According to r2SCAN + spin-orbit coupling, n-type carriers in Y<sub>2</sub>MgGe<sub>2</sub> (P4/mbm, No. 127) (remark: The undoped crystal's own electrons and holes change the coefficient by 10 μV/K or more up to 10²¹ per cm³ at 300 K, up to 10²¹ at 600 K and up to 10²¹ at 900 K, and the second set's often at heavier doping and lower temperature too. Those values, of which some even have their sign reversed, hang on the overlap, and on giving electrons and holes the same relaxation time. r2SCAN can close a real gap. HSE06 gives these bands no gap) has a Seebeck coefficient at 900 K and a carrier concentration of 1e+18 cm⁻³ of 7 μV K⁻¹, a Seebeck coefficient at 900 K and a carrier concentration of 1e+19 cm⁻³ of 7 μV K⁻¹, a Seebeck coefficient at 900 K and a carrier concentration of 1e+20 cm⁻³ of 7 μV K⁻¹ and a Seebeck coefficient at 900 K and a carrier concentration of 1e+21 cm⁻³ of 8 μV K⁻¹.
According to r2SCAN meta-GGA, CaAlSiO4F (C2/c) has a square root of the a-axis mean-square displacement of Ca at 298 K of 0.093 Å, an rms displacement of Ca along the b axis at 298 K of 0.062 Å, a Ca c-axis RMS displacement at 298 K of 0.124 Å, a square root of the a-axis mean-square displacement of Al at 298 K of 0.061 Å, an rms displacement of Al along the b axis at 298 K of 0.060 Å and an Al c-axis RMS displacement at 298 K of 0.059 Å.
At the r2SCAN + spin-orbit coupling level, hole carriers in Mg<sub>4</sub>P<sub>6</sub>N<sub>12</sub>Te (I-43m, No. 217) shows a Seebeck coefficient at 900 K and a carrier concentration of 1e+18 cm⁻³ of 782 μV K⁻¹, a Seebeck coefficient at 900 K and a carrier concentration of 1e+19 cm⁻³ of 584 μV K⁻¹, a Seebeck coefficient at 900 K and a carrier concentration of 1e+20 cm⁻³ of 385 μV K⁻¹ and a Seebeck coefficient at 900 K and a carrier concentration of 1e+21 cm⁻³ of 187 μV K⁻¹.
At the r2SCAN+U level, AgMn<sub>3</sub>O<sub>8</sub> (C2/m, No. 12) (temp. 300 K) shows a κ<sub>L</sub> along a of 4.3 W m⁻¹ K⁻¹, a lattice thermal conductivity along the b axis of 5.2 W m⁻¹ K⁻¹ and a lattice thermal conductivity along [001] of 3.3 W m⁻¹ K⁻¹.
According to r2SCAN meta-GGA, Ti<sub>2</sub>Si (I4/mcm, No. 140) has a Ti c-axis RMS displacement at 298 K of 0.064 Å, an rms displacement of Ti perpendicular to c at 298 K of 0.062 Å, a Si c-axis RMS displacement at 298 K of 0.057 Å and an rms displacement of Si perpendicular to c at 298 K of 0.064 Å.
At the r2SCAN+rVV10 level, Bi<sub>2</sub>Sn<sub>4</sub>Se<sub>7</sub> (C2/m, No. 12) shows a phonon band center of 91 cm^-1, a first-moment Debye temperature of 174 K, a width of the largest phonon bandgap of 0 cm^-1, a zero-point energy of 16.9 meV per atom and a gravimetric heat capacity at constant volume (298 K) of 0.220 J g⁻¹ K⁻¹.
At the r2SCAN meta-GGA level, Al<sub>4</sub>GeO<sub>8</sub> (C2/m, No. 12) shows a vibrational free energy F<sub>vib</sub> at T = 50 K of 91 meV per atom, a vibrational free energy F<sub>vib</sub> at T = 100 K of 90 meV per atom, a vibrational free energy F<sub>vib</sub> at T = 200 K of 86 meV per atom, a vibrational free energy F<sub>vib</sub> at T = 298 K of 77 meV per atom, a vibrational free energy F<sub>vib</sub> at T = 600 K of 18 meV per atom and a vibrational free energy F<sub>vib</sub> at T = 1000 K of -114 meV per atom.
According to r2SCAN meta-GGA, olivine-type beryllium aluminum oxide has a minimum Be–O interatomic distance of 1.57 Å and a minimum Al–O interatomic distance of 1.86 Å.
At the HSE06 + spin-orbit coupling level, hole carriers in D024 HfPd<sub>3</sub> shows a (S²σ/τ)_max at room temperature of 0.068 ×10¹⁰ W/(m K² s), a (S²σ/τ)_max at T = 600 K of 0.19 ×10¹⁰ W/(m K² s) and a (S²σ/τ)_max at T = 900 K of 0.60 ×10¹⁰ W/(m K² s).
According to r2SCAN meta-GGA, SrGaGeH (P3m1, No. 156) has a mean atomic volume of 19 Å3/atom.
At the r2SCAN meta-GGA level, the O 1s core level of Sr2Cu2O5 (Pbam) (reference: IrO2, in space group 136) shows a binding energy E<sub>B</sub> (E<sub>F</sub> = 0) of 527.33 eV, a chemical shift of the core level of -2.67 eV, a ΔBE (initial-state contribution) of -2.75 eV and a final-state part of the XPS binding energy shift of 0.08 eV.
According to r2SCAN+U, SrCo(SeO<sub>4</sub>)<sub>2</sub> (R-3, No. 148) has a 1D u<sub>rms</sub>(Sr) at 0 K of 0.050 Å, a 1D u<sub>rms</sub>(Co) at 0 K of 0.043 Å, a 1D u<sub>rms</sub>(Se) at 0 K of 0.037 Å and a 1D u<sub>rms</sub>(O) at 0 K of 0.062 Å.
According to r2SCAN + spin-orbit coupling, holes in B2 ScRh (Pm-3m) (remark: The undoped crystal's own electrons and holes change the coefficient by 10 μV/K or more up to 10²¹ per cm³ at 300 K, up to 10²¹ at 600 K and up to 10²¹ at 900 K, and the second set's often at heavier doping and lower temperature too. Those values, of which some even have their sign reversed, hang on the overlap, and on giving electrons and holes the same relaxation time) has a Seebeck coefficient at room temperature and a carrier concentration of 1e+18 cm⁻³ of -2 μV K⁻¹, a Seebeck coefficient at room temperature and a carrier concentration of 1e+19 cm⁻³ of -2 μV K⁻¹, a Seebeck coefficient at room temperature and a carrier concentration of 1e+20 cm⁻³ of -2 μV K⁻¹ and a Seebeck coefficient at room temperature and a carrier concentration of 1e+21 cm⁻³ of 0 μV K⁻¹.
According to r2SCAN meta-GGA, Ba<sub>2</sub>Ho(BO<sub>3</sub>)<sub>2</sub>Cl (P2<sub>1</sub>/m, No. 11) has a frequency of the highest polar LO mode of 1401 cm^-1.
According to r2SCAN+U, weberite-type Ag<sub>2</sub>NiGaF<sub>7</sub> (remark: has imaginary modes; without LO-TO splitting) has a highest-frequency Γ mode without LO–TO splitting of 589 cm^-1.
According to r2SCAN meta-GGA, Ga<sub>3</sub>VO<sub>7</sub> (R3m, No. 160) has an E<sub>hull</sub> of 22 meV per atom, a cohesive energy E<sub>c</sub> of 5.21 eV per atom and a density of 4.73 g/cm^3.
According to r2SCAN+U, Rb<sub>2</sub>Ni<sub>2</sub>TeO<sub>6</sub> (C2/m, No. 12) has a maximum phonon frequency of 657 cm^-1, a zone-center wavenumber ν<sub>LO</sub> of the highest longitudinal mode of 657 cm^-1, a phonon band center of 321 cm^-1, a first-moment Debye temperature of 615 K, a width of the largest phonon bandgap of 34 cm^-1 and a zero-point energy of 59.6 meV per atom.
According to r2SCAN meta-GGA, ZrNi2Si2 (I4/mmm) has a temperature coefficient of resistivity at room temperature of 0.38 % per K, a ρ(77 K) of 1.6 uOhm cm, a 300 K resistivity of a 8 nm line along the most conductive of the three axes of 17 uOhm cm, a current-weighted electron mean free path at room temperature of 8.6 nm, a transport relaxation time τ<sub>tr</sub> (Drude model, 300 K) of 14 fs and an electronic part of the thermal conductivity at room temperature derived from the electrical resistivity via the W–F law of 59 W m⁻¹ K⁻¹.
According to r2SCAN meta-GGA, Ho<sub>3</sub>GaS<sub>6</sub> (Cmc2<sub>1</sub>, No. 36) has an elastic tensor component C<sub>44</sub> of 26.4 GPa, an elastic tensor component C<sub>55</sub> of 28.7 GPa and an elastic tensor component C<sub>66</sub> of 26.1 GPa.
According to r2SCAN meta-GGA, Tb2OS2 (P21/c) (at 600 K) has a third-order force as a percentage of the second-order force for classical thermal displacements of 22, a percentage share of four-phonon interactions in the scattering of heat-conducting phonons of 8 and a percentage of κ<sub>lat</sub> carried by phonon coherences of 16.
According to r2SCAN + spin-orbit coupling, hole carriers in Ag<sub>2</sub>HgSiTeS<sub>3</sub> (Cm, No. 8) (remark: The undoped crystal's own electrons and holes change the coefficient by 10 μV/K or more up to 10¹⁸ per cm³ at 600 K and up to 10¹⁹ at 900 K, and the second set's often at heavier doping and lower temperature too. Those values, of which some even have their sign reversed, hang on the gap, and on giving electrons and holes the same relaxation time. r2SCAN usually makes a gap too narrow. HSE06 gives these bands a gap of 1.09 eV) has a Seebeck coefficient at 600 K and a carrier concentration of 1e+18 cm⁻³ of 535 μV K⁻¹, a Seebeck coefficient at 600 K and a carrier concentration of 1e+19 cm⁻³ of 449 μV K⁻¹, a Seebeck coefficient at 600 K and a carrier concentration of 1e+20 cm⁻³ of 257 μV K⁻¹ and a Seebeck coefficient at 600 K and a carrier concentration of 1e+21 cm⁻³ of 91 μV K⁻¹.
At the r2SCAN meta-GGA level, InGa<sub>3</sub>N<sub>4</sub> (Cm, No. 8) (remark: signs depend on the cell's orientation) shows a second harmonic generation (SHG) coefficient d<sub>32</sub> of 4.58 pm/V, a second harmonic generation (SHG) coefficient d<sub>11</sub> of 1.72 pm/V, a second harmonic generation (SHG) coefficient d<sub>12</sub> of -1.61 pm/V, a second harmonic generation (SHG) coefficient d<sub>31</sub> of 1.33 pm/V, a second harmonic generation (SHG) coefficient d<sub>33</sub> of -1.02 pm/V and a second harmonic generation (SHG) coefficient d<sub>13</sub> of -0.08 pm/V.
At the r2SCAN meta-GGA level, ScB4 (P4/mbm) shows a Sc c-axis RMS displacement at 298 K of 0.095 Å, an rms displacement of Sc perpendicular to c at 298 K of 0.080 Å, a B c-axis RMS displacement at 298 K of 0.072 Å and an rms displacement of B perpendicular to c at 298 K of 0.063 Å.
At the r2SCAN+U level, double perovskite Sr<sub>2</sub>MnUO<sub>6</sub> (temp. 300 K) shows an a-axis lattice thermal conductivity of a single 100 nm grain of 2.3 W m⁻¹ K⁻¹, a lattice thermal conductivity along the b axis within a single 100 nm grain of 2.1 W m⁻¹ K⁻¹ and a κ<sub>L</sub> ∥ c (within one 100 nm grain) of 2.3 W m⁻¹ K⁻¹.